First-principles data

r2SCAN gives interstitial K in CuAu-ordered GaAlAs2 (P-4m2) (an ordered alloy) a distance from the K atom to its nearest neighbour, Ga (charge +1) of 2.70 Å.